DFT results

Within r²SCAN, a Si_Bi center in a sheet of BiTeI (doped with 25% silicon, biaxially strained in-plane by +0.75%) is found to have a total magnetic moment per cell of 1 Bohr magnetons and a maximum spin magnetic moment on a single atom of 0.222 Bohr magnetons.
Within PBE+D3, a sheet of CuSe (Pmmn) (3 layers) is found to have a N(E) within ~0.2 eV of EF of 0.431 states/eV per atom.